tetragonal ordered Cd<sub>0.5</sub>Zn<sub>0.5</sub>Se (P-4m2, tetragonal) by r2SCAN => hole mass (harmonic mean over directions) 0.256 m_e
tetragonal Be<sub>2</sub>RuPt (P4/mmm, tetragonal) by PW91 => density of states within about 0.2 eV of the Fermi level 0.622 states/eV per atom, mean Fermi velocity 4.778 10⁵ m/s
tetragonal Ca<sub>2</sub>FeMoBi<sub>4</sub> (P-4m2, tetragonal), pressure: 6 GPa by PBE => density of states within about 0.2 eV of the Fermi level 0.578 states/eV per atom, spin polarisation near the Fermi level -14.94 %, largest spin moment on one atom 2.369 μB
cubic CuNiMn<sub>4</sub>O<sub>8</sub> (F-43m, cubic) by PBEsol => volume 9.6 Å³/atom